DFT results

* VTiTa$_{2}$O$_{8}$ (Cm, no. 8): PBE magnetic moment per atom 0.21 Bohr magnetons per atom
* FeCoNi (Imm2), (010) surface, 5.2 Å film: LDA magnetic moment per atom 1.64 Bohr magnetons per atom
* V4GaS8 (F-43m), (001) surface, 4.9 Å film: PBEsol magnetic moment per atom 0.23 Bohr magnetons per atom
* NbVO$_{4}$ (Imm2, no. 44), (100) face, d$_{slab}$ = 5.9 Å: HSE06+D3(BJ) magnetic moment per atom 0.33 Bohr magnetons per atom
* Ba2NiWO6 (Fm-3m): PBEsol magnetic moment per atom 0.20 Bohr magnetons per atom
* MnMgGe (P4/nmm, no. 129), (001) face, d$_{slab}$ = 19.3 Å: PBEsol magnetic moment per atom 0.64 Bohr magnetons per atom
* Sn$_{3}$VS$_{8}$ (P$\bar{3}$m1, no. 164): PBE+D3(BJ) magnetic moment per atom 0.09 Bohr magnetons per atom
* FeCo3B2 (Fmm2), (110) surface, 7.3 Å film: r²SCAN magnetic moment per atom 1.13 Bohr magnetons per atom
* VTl$_{2}$CS (P$\bar{6}$m2, no. 187), (11$\bar{2}$0) face, d$_{slab}$ = 6.9 Å: r²SCAN magnetic moment per atom 0.20 Bohr magnetons per atom
* PdCo (Pmmn, no. 59): PBEsol magnetic moment per atom 1.06 Bohr magnetons per atom; vs experimental value: PdCo (Fm-3m): saturation moment per atom 1.16 μB (extrapolated to 0 K and infinite field, magnetic induction)
* CoIr2 (C2/c), (001) surface, 6.5 Å film: PBEsol (remark: doubtful) magnetic moment per atom 0.55 Bohr magnetons per atom
* 2H-barium cobaltate (P6$_{3}$/mmc, no. 194): HSE06 magnetic moment per atom 0.20 Bohr magnetons per atom
* TiVN2 (P4/mmm), (110) surface, 6.2 Å film: PBEsol magnetic moment per atom 0.13 Bohr magnetons per atom
* Fe$_{6}$LiGe$_{4}$ (R$\bar{3}$m, no. 166), (0001) face, d$_{slab}$ = 12.8 Å: PBEsol (remark: doubtful) magnetic moment per atom 0.95 Bohr magnetons per atom
* Ni$_{3}$Pt$_{2}$Co, (100)-oriented film, slab thickness of about 13 Å, indexed in the ordered cell, Pt atoms nearest the surface replaced with Al: PBE+rVV10L magnetic moment per atom 0.56 Bohr magnetons per atom
* RhCoFe$_{2}$ (Fm$\bar{3}$m, no. 225): LDA magnetic moment per atom 2.09 Bohr magnetons per atom
* CsCl-type CoSi (Pm-3m): PBE (remark: doubtful) magnetic moment per atom 0.31 Bohr magnetons per atom
* Ni$_{5}$Co$_{2}$Fe (Pm, no. 6): vdW-DF-cx magnetic moment per atom 1.11 Bohr magnetons per atom
* copper monoxide (CuO), (101)-oriented film, ≈8 Å thick, O → Se substitution at the outermost O sites: AM05 (remark: doubtful: the cells may be in different spin or electronic states, so their differences needn't come from the stated change) magnetic moment per atom 0.03 Bohr magnetons per atom
* GdFe2Ge2 (I4/mmm, no. 139): PBEsol magnetic moment per atom 1.29 Bohr magnetons per atom
* Au$_{4}$Mn (I4/m, no. 87), (110) face, d$_{slab}$ = 4.6 Å: LDA magnetic moment per atom 0.85 Bohr magnetons per atom
* CoCu2 (I4/mmm), (001) surface, 11.2 Å film: RPBE magnetic moment per atom 0.55 Bohr magnetons per atom
* AlCo$_{2}$Fe$_{3}$ (P4/mmm, no. 123): PBEsol magnetic moment per atom 1.64 Bohr magnetons per atom
* chromium(III) tantalate (CrTaO$_{4}$) (Cmmm, no. 65), (100) face, d$_{slab}$ = 6.5 Å: PBEsol magnetic moment per atom 0.45 Bohr magnetons per atom
* CuCo$_{6}$ (R$\bar{3}$m, no. 166), (11$\bar{2}$0) face, d$_{slab}$ = 4.9 Å: PBEsol magnetic moment per atom 1.47 Bohr magnetons per atom
* costibite CoSbS (Pmn21), (100) surface, 5.4 Å film: PBEsol magnetic moment per atom 0.12 Bohr magnetons per atom
* Al$_{2}$CuCo (P4/mmm, no. 123), (110) face, d$_{slab}$ = 4.0 Å: PW91 magnetic moment per atom 0.20 Bohr magnetons per atom
* FeNi, (110)-oriented film, ~10 Å thick: PBE magnetic moment per atom 1.67 Bohr magnetons per atom
* manganese monogermanide (MnGe) (P2$_{1}$3, no. 198), (001) face, d$_{slab}$ = 7.1 Å: LDA magnetic moment per atom 1.06 Bohr magnetons per atom
* PdCo$_{2}$, (110)-oriented film, parent-cubic {100} orientation, with a thickness of about 7 Å: rVV10 magnetic moment per atom 1.29 Bohr magnetons per atom
* AlVSe2S2 (Pm): PBE+D3(BJ) magnetic moment per atom 0.04 Bohr magnetons per atom
* vanadium oxymonochloride (VOCl) (Pmmn, no. 59), 2D form, 1 ML: rev-vdW-DF2 magnetic moment per atom 0.67 Bohr magnetons per atom